DFT results

formula, symmetry, case, theory, result
Co2Ag2Cu3, Cm, -, PBEsol+DMFT, largest lasting moment of a d shell in the paramagnet 1.079 μB; largest instantaneous moment of a d shell 1.670 μB; mass enhancement of the quasiparticles 2.823
YFeC2, "P4/nmm, #129", lattice parameters set to LuFeC2 values, PBEsol+DMFT, largest lasting moment of a d shell in the paramagnet 0.534 μB; largest instantaneous moment of a d shell 1.806 μB; mass enhancement of the quasiparticles 1.571
Co3Pt, "P-6m2, #187", -, PBEsol+DMFT, largest lasting moment of a d shell in the paramagnet 1.021 μB; largest instantaneous moment of a d shell 1.694 μB; mass enhancement of the quasiparticles 2.494
Ti8Cd, "I4/mmm, #139", -, PBEsol+DMFT, largest lasting moment of a d shell in the paramagnet 0.246 μB; largest instantaneous moment of a d shell 1.716 μB; mass enhancement of the quasiparticles 1.229
TaNi7, Fm-3m, -, PBEsol+DMFT, largest lasting moment of a d shell in the paramagnet 0.373 μB; largest instantaneous moment of a d shell 1.057 μB; mass enhancement of the quasiparticles 1.786
V2GaC, "P63/mmc, #194", -, PBEsol+DMFT, largest lasting moment of a d shell in the paramagnet 0.126 μB; largest instantaneous moment of a d shell 1.794 μB; mass enhancement of the quasiparticles 1.212
Cr2Ru, "Fd-3m, #227", -, PBEsol+DMFT, largest lasting moment of a d shell in the paramagnet 0.129 μB; largest instantaneous moment of a d shell 1.925 μB; mass enhancement of the quasiparticles 1.236
Sc6IrCo, "I4/mmm, #139", -, PBEsol+DMFT, largest lasting moment of a d shell in the paramagnet 0.624 μB; largest instantaneous moment of a d shell 1.494 μB; mass enhancement of the quasiparticles 1.233
VAu3, "Pm-3m, #221", lattice parameters set to VRh3 values, PBEsol+DMFT, largest lasting moment of a d shell in the paramagnet 3.090 μB; largest instantaneous moment of a d shell 3.334 μB
VSnSe4, C2/m, on the lattice of VPtSe4, PBEsol+DMFT, largest lasting moment of a d shell in the paramagnet 0.842 μB; largest instantaneous moment of a d shell 1.995 μB; mass enhancement of the quasiparticles 1.616
RhPdO2, "R-3m, #166", uniaxial strain ε = -2.4% along [0001], PBEsol+DMFT, largest lasting moment of a d shell in the paramagnet 0.081 μB; largest instantaneous moment of a d shell 1.037 μB; mass enhancement of the quasiparticles 1.261
Ca2IrNi3P4, "P-4m2, #115", -, PBEsol+DMFT, largest lasting moment of a d shell in the paramagnet 0.161 μB; largest instantaneous moment of a d shell 1.001 μB; mass enhancement of the quasiparticles 1.175